Simulation summary

monoclinic HfO2 (space group P21/c), Mg on Hf's site next to W on Hf's site, in its lowest form at each charge
functional: HSE
remark: not checked against measurements
defect relaxation volume in charge state -1 at E_F = E_VBM: -4.3 Å³
relaxation volume in charge state -1 with the Fermi level at the conduction band minimum: -4.3 Å³

HfZrO4 (space group Pc), Y on Zr's site next to a vacancy of O, an ordered alloy, in its lowest form at each charge
functional: DD-r2SCAN
remark: not checked against measurements
relaxation volume ΔV_rel of the 0 charge state: 3.7 Å³

cubic gallium phosphide, interstitial boron (B_{i}), in the lowest-energy configuration along its migration path
functional: GGA-PBEsol
remark: a rival form or path lies close; not checked against measurements
defect relaxation volume in charge state -1 at E_F = E_VBM: 8.3 Å³
relaxation volume in charge state -1 with the Fermi level at the conduction band minimum: 11.7 Å³

alpha-quartz SiO2 (space group P3221), F on O's site next to Ge on Si's site, in its lowest form at each charge
functional: DD-r2SCAN
remark: not checked against measurements
relaxation volume ΔV_rel of the 0 charge state: 20.9 Å³

titanium silicon carbide (Ti3SiC2) (space group P6_3/mmc), bound H–vacancy pair, with the vacancy on the Ti site,, lowest-energy Ti site, H coordinated by 3 Ti, one Si atom moved from its own sublattice to the Ti sublattice
functional: r²SCAN
remark: rough, from a coarse k-mesh
relaxation volume: -1.7 Å³

wurtzite aluminum nitride, nitrogen-scandium pair (N_{i}–Sc_{Al}), charge-state-specific ground-state geometry
functional: DD-r2SCAN
remark: not checked against measurements
relaxation volume ΔV_rel of the 0 charge state: 16.1 Å³
formation energy sensitivity to equibiaxial tensile strain in the (001) plane for the defect with charge 0, ∂E_form/∂ε: -443 meV/%
strain sensitivity of the defect formation energy under [100] uniaxial tensile stress, signed minimum over orientations (q = 0): -198 meV/%
highest slope of formation energy vs. tensile strain among defect orientations, uniaxial stress along [100], charge 0: -137 meV/%

4H-silicon carbide, vanadium at the silicon position paired with sulfur at the carbon position, charge-state-specific ground-state geometry
functional: r²SCAN
remark: not checked against measurements
relaxation volume ΔV_rel of the 0 charge state: 14.1 Å³
formation energy sensitivity to equibiaxial tensile strain in the (001) plane for the defect with charge 0, ∂E_form/∂ε: -501 meV/%
strain sensitivity of the defect formation energy under [100] uniaxial tensile stress, signed minimum over orientations (q = 0): -207 meV/%
highest slope of formation energy vs. tensile strain among defect orientations, uniaxial stress along [100], charge 0: -197 meV/%

titanium trialuminide (TiAl3) (space group I4/mmm), interstitial argon (Ar_{i}), lowest-energy site, Ar kicks out Al and occupies its site, Ar coordinated by 4 Ti and 8 Al, host Al displaced off-lattice
functional: r²SCAN
remark: rough, from a coarse k-mesh
relaxation volume: 30.9 Å³

rhombohedral perovskite lanthanum aluminate, calcium at the lanthanum position (Ca_{La}), charge-state-specific ground-state geometry
functional: DD-r2SCAN
remark: rough, as the host's stress is far from linear; not checked against measurements
defect relaxation volume in charge state -1 at E_F = E_VBM: -2.0 Å³
relaxation volume in charge state -1 with the Fermi level at the conduction band minimum: -0.7 Å³
strain derivative of the defect formation energy, dE_f/dε, for biaxial tension in the (001) plane, q = -1, E_F at the VBM: 46 meV/%
first derivative of the defect formation energy with respect to tensile strain, [100] uniaxial stress, q = -1, Fermi level pinned at the top of the valence band: 11 meV/%

cubic aluminum arsenide, silicon-beryllium pair (Si_{Al}–Be_{Al}), charge-state-specific ground-state geometry
functional: DD-r2SCAN
remark: not checked against measurements
relaxation volume ΔV_rel of the 0 charge state: -15.4 Å³
min. slope of formation energy vs. (001) biaxial tensile strain across orientational variants of the defect, charge 0: 78 meV/%
(dE_f/dε_∥)_max over orientations, (001) biaxial strain, tension positive, q = 0: 80 meV/%
strain sensitivity of the defect formation energy under [110] uniaxial tensile stress, signed minimum over orientations (q = 0): 38 meV/%
highest slope of formation energy vs. tensile strain among defect orientations, uniaxial stress along [110], charge 0: 40 meV/%

monoclinic zirconia (space group P2_1/c), yttrium-carbon pair (Y_{Zr}–C_{O}), charge-state-specific ground-state geometry
functional: DD-r2SCAN
remark: not checked against measurements
defect relaxation volume in charge state +2 at E_F = E_VBM: 1.9 Å³
relaxation volume in charge state +2 with the Fermi level at the conduction band minimum: 2.5 Å³

β-gallium oxide, iron-calcium pair (Fe_{Ga}–Ca_{Ga}), charge-state-specific ground-state geometry
functional: DD-r2SCAN
remark: not checked against measurements
defect relaxation volume in charge state +1 at E_F = E_VBM: 8.6 Å³
relaxation volume in charge state +1 with the Fermi level at the conduction band minimum: 15.8 Å³

theta-alumina, hafnium-hafnium pair (Hf_{Al}–Hf_{Al}), charge-state-specific ground-state geometry
functional: DD-r2SCAN
remark: the pair may not be bound; not checked against measurements
defect relaxation volume in charge state +2 at E_F = E_VBM: 21.8 Å³
relaxation volume in charge state +2 with the Fermi level at the conduction band minimum: 36.3 Å³
strain derivative of the defect formation energy, dE_f/dε, for biaxial tension in the (001) plane, q = +2, E_F at the VBM: -482 meV/%
first derivative of the defect formation energy with respect to tensile strain, [100] uniaxial stress, q = +2, Fermi level pinned at the top of the valence band: -103 meV/%

Al4Ca (space group I4/mmm), vacancy-nitrogen pair (V_{Ca}–N_{i})
functional: r²SCAN
remark: probably only metastable against splitting into two defects
point-defect relaxation volume from a 180-site supercell calculation: 1.9 Å³
shortest defect–Al distance: 1.85 Å
d(N–vac): 2.69 Å

C (space group Fd-3m), Be on C's site next to O on C's site, in its lowest form at each charge
functional: HSE
defect relaxation volume in charge state -1 at E_F = E_VBM: 5.5 Å³
relaxation volume in charge state -1 with the Fermi level at the conduction band minimum: 4.7 Å³
(dE_f/dε_∥)_min over orientations, (001) biaxial strain, tension positive, q = -1, E_F = E_VBM: -319 meV/%
maximum dE_f/dε over defect orientations for biaxial tensile strain in the (001) plane, q = -1, E_F at the VBM: -217 meV/%
rate of change of the formation energy with uniaxial-stress tensile strain along [110], q = -1, Fermi energy at the valence band edge, lowest value over orientations: -251 meV/%
upper limit over orientations of the formation energy vs. tensile strain slope, uniaxial stress along [110], charge -1, Fermi energy at the valence band edge: -64 meV/%

zinc-blende gallium arsenide (space group F-43m), tin-beryllium pair (Sn_{Ga}–Be_{Ga}), charge-state-specific ground-state geometry
functional: HSE
relaxation volume ΔV_rel of the 0 charge state: -2.6 Å³
min. slope of formation energy vs. (001) biaxial tensile strain across orientational variants of the defect, charge 0: 13 meV/%
(dE_f/dε_∥)_max over orientations, (001) biaxial strain, tension positive, q = 0: 15 meV/%
strain derivative of the defect formation energy under uniaxial tension along [110], charge state 0: 7 meV/%